Calculated properties

1. Cd1 Mg5 S6 [C2/m], (010) surface plane, 11.1 Å thick film: WC ionization energy 4.74 eV
2. WPt14Pd [P4/mmm], Ni substituting for Pt (site 1 of 5), 1 in 28: DFT-r2SCAN spin polarisation near the Fermi level -3.62 %
3. V1 W1 [Pm-3m], Mo_V defect, 1-in-16 replacement: DFT-PBEsol substitution energy -0.13 eV
4. ilmenite-type CdSnO3, Rh_Cd defect, 1-in-8 replacement: DFT-HSE06 (remark: doubtful) theoretical widest gap near the Fermi level 1.807 eV; vs experiment: undoped CdSnO3 (ilmenite, R-3): band gap 3.07 eV